DFT results

DFT-PBE predicts that HfZrN₂ [P4/mmm] (on the lattice of HfTiN2) has an incompressibility of 392 GPa.
HSE06@PBE gives Cd₆S₄TeSe [R3] a calculated band gap of 1.62 eV.
DFT-PBE predicts that SnGeSi₁₀ [Cm] (-1% biaxial strain in the (100) plane) has a conduction-band effective mass of 0.27 m0.
PBE0 predicts that SnTiO3 [Amm2] has a calculated smallest direct gap of 3.568 eV.
DFT-PBE gives WVO4 [P2/c] a cell volume per atom of 11.0 Å³ per atom.
HSE06@PBE gives In₂SeS [Pmn2₁] a calculated band gap of 1.81 eV.
GFN1-xTB (tight binding) predicts that Ga₂PAs [Pmn2₁] (+1.6% uniaxial strain along [010]) has a cell volume per atom of 23.4 Å³ per atom.
DFT-PBE predicts that WC-type VN [P6̄m2] has a N(E_F) of 0.136 states/eV per atom.